First-principles data

(101) surface of α-cristobalite SiO2 with 4.9 Q³ silanols/nm², band of the symmetric N-C stretch of CH3 bonded to N (the lower in wavenumber of 2 such; one mode per cell) at the reacting site after the step Hf-O-H* + SiH(NMe2)3 → Hf-O-SiH(NMe2)2* + HNMe2 (earlier: HfCl4 binds at O-H and loses Cl as HCl, then H2O replaces the grafted group's Cl with OH, releasing HCl (three times)), in-plane cell area of 1.6 nm² by DFT-PBEsol (remark: not checked against measurements; the product may have lower forms; rough, from few k-points) -> per-cell infrared absorption intensity summed over x and y in the surface plane 73 km/mol